{"formula": "H-covered 4H-SiC(0001) with bilayer steps", "case": "band of the bend of CH bonded to three Si (mixed with the antisymmetric Si-C stretch of CH bonded to three Si; 4 modes per cell) at the reacting site before the step H* + H* → H2(g) (at two neighbouring atoms of a step's edge (C-H and C-H); with very narrow terraces), 2.6 nm² cell", "xc": "rev-vdW-DF2", "ω_harm (intensity-weighted mean) [cm⁻¹]": 937}
{"formula": "Al2SiO5 on GaN(0001)", "case": "Ga atom (bonded to 3 N at 1.90 to 1.94 Å and 1 S at 2.25 Å; bonded to the added S; 1.6 Å into the GaN from the interface at the N face (000-1) of GaN) at an N dangling bond (backed by three Ga) with S in place of the N (charge 0; 0.6 Å into the GaN from the interface at the N face (000-1) of GaN) in a stack", "xc": "HSE06 ΔSCF", "remark": "atoms' shifts narrowly missed their lab check; one small model of the interface", "Ga 2p CLS vs. the same atom with the defect absent [eV]": 0.02}
{"formula": "MgO", "sg": "Fm-3m, #225", "case": "substitutional Zr impurity at the Mg site, net spin 0 μB at charge +2 and 1 μB at charge +1", "xc": "HISS", "remark": "the carrier changes its orbital on the way; such barriers missed their lab check, and real ones can be far lower", "electron capture barrier from Marcus theory (initial charge state +2) [eV]": 0.17}
{"formula": "polar orthorhombic HfO2", "sg": "Pca2_1, #29", "case": "substitutional In impurity at the Hf site, net spin 1 μB at charge -2 and 0 μB at charge -3", "xc": "DD-r²SCAN", "remark": "one charge is never the lowest (negative U); the same atoms are lower as another defect; such values missed their lab check", "reorganization energy in charge state -2, from the optimized geometry of charge state -3 [eV]": 1.53, "dimensionless Huang–Rhys coupling constant S for the defect relaxing in charge state -2 from its charge -3 geometry": 75, "ħω_eff, charge state q = -2, along the -2/-3 configuration coordinate [meV]": 17, "reorganization energy in charge state -3, from the optimized geometry of charge state -2 [eV]": 1.41, "dimensionless Huang–Rhys coupling constant S for the defect relaxing in charge state -3 from its charge -2 geometry": 52, "ħω_eff, charge state q = -3, along the -2/-3 configuration coordinate [meV]": 23}
{"formula": "amorphous In-Zn oxide (In:Zn = 1:1)", "case": "O atom (neighbours Zn at 1.98 Å (which has 4 O), Zn at 1.99 Å (4 O), Zn at 2.04 Å (4 O), In at 2.24 Å (5 O)), defect-free, quenched sample 7, 1 eV broadening, energy scale calibrated to ZnO's measured peak", "xc": "r²SCAN with half a core hole", "remark": "such values missed their lab check; a learned potential made the glass", "photon energy at which the O K-edge absorption cross section first reaches 0.25 Mb [eV]": 531.77, "absorption-weighted mean photon energy ⟨E⟩ at the O K edge from 528 to 548 eV [eV]": 538.66, "location of the 1st of 3 maxima in the O K-edge absorption cross-section [eV]": 533.9, "O K-edge absorption peak energy (2nd of 3 peaks) [eV]": 537.1, "energy position of peak 3 of 3 in the O K-edge absorption spectrum [eV]": 544.4}
{"formula": "Cu", "sg": "Fm-3m, #225", "case": "ordered substitutional alloy with Zr occupying 1/16 of the Cu sites, neutral Cu15Zr cell of symmetry Fmmm, in tension along [110], other stresses relaxed", "xc": "DFT-r2SCAN", "lateral strain normal to both the tensile axis and [001] at 7.5% elongation [%]": 2.5, "lateral strain normal to both the tensile axis and [001] at 10% elongation [%]": 5.6}
{"formula": "Ge(111) capped by a monolayer of H, one on each topmost Ge", "case": "etch step (*Ge)SiBr3 + H(g) → *Ge• + SiHBr3(g) (H• breaking the last Si-Ge back bond, from the Si side), 1.25 nm² cell", "xc": "rev-vdW-DF2//r²SCAN+rVV10", "remark": "not checked against measurements", "energy change of reaction, separated reactants to products after desorption [eV]": -1.11, "ΔE from separated reactants to adsorbed products, prior to desorption [eV]": -1.45, "energy change on desorption of the gaseous product [eV]": 0.35}
{"formula": "uncoated hexagonal La2O3 (0001)", "case": "ordered monolayer of the phosphonic acid C8H19O3P (R-PO(OH)2 → RPO3H* + H*, R = octyl, H* on a surface anion)", "xc": "BEEF-vdW on rev-vdW-DF2 geometries", "remark": "not checked against measurements; a small difference, which magnifies errors; at one density or more, protons moved, so the layer isn't quite the equation's product; at one density or more, includes a rearrangement of the surface", "differential reaction energy per molecule from 2.99 to 3.74 molecules/nm² (negative = favorable) [eV]": -4.0, "differential reaction energy per molecule from 3.74 to 4.99 molecules/nm² (negative = favorable) [eV]": 2.3}
{"formula": "the reaction PCH3* → CH3* + P* on Al/Cu-terminated θ-CuAl2(101)", "xc": "r²SCAN+rVV10//rev-vdW-DF2", "remark": "not checked against measurements", "ΔE_rxn (species adsorbed separately) [eV]": -0.17}
{"formula": "amorphous In2O3", "case": "O atom (bonded to 4 In; 3.10 Å from the defect) at an O vacancy holding two H (charge +2; as one H on metal and a hydroxyl; the missing O was bonded to 4 In; nearest metals In at 2.1 Å, In at 2.1 Å, In at 2.4 Å, In at 2.6 Å and In at 3.5 Å)", "xc": "LAK on r²SCAN geometries", "remark": "such values missed their lab check; a learned potential made the glass; the sign means little, as η is near 1", "¹⁷O NMR quadrupolar coupling parameter C_Q [MHz]": -1.13}
{"formula": "amorphous Ga2O3", "case": "O atom (bonded to 3 Ga; 3.43 Å from the defect) at an O vacancy holding one H (charge -1; as H on metal; the missing O was bonded to 3 Ga; nearest metals Ga at 1.5 Å, Ga at 1.8 Å, Ga at 2.2 Å, Ga at 3.3 Å and Ga at 3.4 Å)", "xc": "LAK on r²SCAN geometries", "remark": "such values missed their lab check; a learned potential made the glass; metals trap two of the electrons", "¹⁷O NMR quadrupolar coupling parameter C_Q [MHz]": 5.09}
{"formula": "hydrogenated amorphous silicon (a-Si:H) containing 10% hydrogen (H12Si108 supercell)", "case": "reaction Si-H + NH3 → Si-NH2 + H2 of one molecule with one Si-H bond, at one 1.5 Å bond picked as typical, with the attacked Si bonded to H at 1.50, Si at 2.33, Si at 2.35 and Si at 2.48 Å, and the leaving H to 1 Si", "xc": "r²SCAN on r²SCAN+rVV10 geometries", "remark": "the same calculation in r2SCAN+rVV10 missed its lab check on reaction energies; a learned potential made the glass; some cells of the glass have a lower form", "energy of reaction (referenced to the free gas and pristine glass, with the byproduct desorbed to the gas phase, negative when favorable) [eV]": 0.06}
{"formula": "a shorted capacitor of polar (Pca21) ZrO2 (111) between Ru(0001) electrodes", "case": "6 cation planes thick, hcp Ru strained to fit the film, abrupt single-domain model, polarization counted from cubic fluorite, with 1/2 O removed and 1/2 F added for each outermost cation at its top interface, at the top electrode", "xc": "LDA on r²SCAN+rVV10 geometries", "remark": "the same calculation in r2SCAN+rVV10 missed its lab check; includes any change in the interface's bonding", "ΔφBn on switching P from pointing toward the electrode to pointing away from it [eV]": -0.29}
{"formula": "α-Al2O3", "sg": "R-3c, #167", "case": "O self-interstitial adjacent to a substitutional Ga impurity at the Al site, charge +1, spin 1/2, about C1 symmetry, nucleus: Al with 6 O at 1.76 to 1.96 Å, 1.77 Å from the atom with the most spin", "xc": "DD-PBE0 on HSE06 geometries", "e²qQ/h of ²⁷Al [MHz]": -11.0, "atomic spin population (Voronoi partitioning) [electrons]": -0.004}
{"formula": "wurtzite AlN alloyed with Fe at 4.17% of the cation sites", "case": "stress-free, one quasi-random Al46Fe2N48 cell, lowest unconstrained path found for polarization reversal in 48 formula units", "xc": "DFT-r2SCAN", "remark": "not checked against measurements", "polarization reversal barrier [meV per formula unit]": 89.2}
{"formula": "a-Ga-Zn-O (cation ratio Ga:Zn = 1:2)", "case": "O atom (bonded to 4 Zn; 2.48 Å from the defect) at an O vacancy (charge +2; the missing O was bonded to 4 Zn; nearest metals Zn at 1.9 Å, Zn at 2.1 Å, Zn at 2.4 Å, Zn at 3.0 Å and Zn at 3.3 Å)", "xc": "HSE06 on r²SCAN geometries", "remark": "such values missed their lab check; a learned potential made the glass", "¹⁷O NMR quadrupolar coupling parameter C_Q [MHz]": -1.74}